Re4NiOs5 in Amm2
functional: r2SCAN
calculated band gap: 0.00 eV